Calculated properties

tetragonal CaTi₂Sn₂ (space group P4/nmm, #129) by SevenNet-0 (machine-learned potential) -> volume 25.1 Å³/atom
cubic CsKPtF₆ (space group F-43m, #216) by LDA -> volume 16.5 Å³/atom